First-principles data

1. VRe (Imma, No. 74), lattice parameters set to VCr values: LDA DOS within ~0.2 eV of EF 0.499 states/eV per atom, mean carrier speed at the Fermi energy 6.798 10⁵ m/s
2. Ag₃InP₂O₈ (C2/m, No. 12), (001) plane strained biaxially by -1.5%: r²SCAN electron band mass 0.47 m₀
3. La₂CoSiGe (Cm, No. 8), -2.4% [100] uniaxial strain: N12 DOS within ~0.2 eV of EF 0.828 states/eV per atom
4. HgSc₂Zr (P4/mmm, No. 123): r2SCAN+rVV10 DOS within ~0.2 eV of EF 0.918 states/eV per atom, mean carrier speed at the Fermi energy 2.659 10⁵ m/s